First-principles data

At the PBEsol ΔSCF on r²SCAN geometries level, Sn on C's site in C [Fd-3m] (charge 0, atom: C with 4 C at 1.54 to 1.57 Å, 3.0 Å from the defect) (remark: such values missed their lab check) shows a core-level C 1s binding-energy shift (relative to the perfect crystal) of 0.10 eV. According to PW6B95-D3(BJ)//ωB97X-D3(BJ), the gas-phase addition MoO2Cl2 + N2H4 → MoO(NH2NH)(OH)Cl2 (remark: not checked against measurements) has a reaction enthalpy at 298 K of -34.1 kJ/mol.